DFT results

BaAlSiF (P4/nmm, tetragonal), neutral F vacancy defect (VF), 32-site supercell, all Δμ = 0 relative to the elemental phases by WC -> formation energy 5.3 eV